DFT results

CaAuGaAl intermetallic (space group Amm2, no. 38) by r2SCAN meta-GGA => permittivity at 633 nm (ε1) -0.95, permittivity at 633 nm (ε2) 25
Ba3CaPd (space group Pm-3m) by r2SCAN meta-GGA => permittivity at 633 nm (ε1) -6.7, permittivity at 633 nm (ε2) 6.9
V6AlGe (space group Pm-3) by r2SCAN meta-GGA => permittivity at 633 nm (ε1) -1.4, permittivity at 633 nm (ε2) 32
ThZr₂Sn intermetallic (space group Cmcm, no. 63) by r2SCAN meta-GGA => permittivity at 633 nm (ε1) 0.14, permittivity at 633 nm (ε2) 23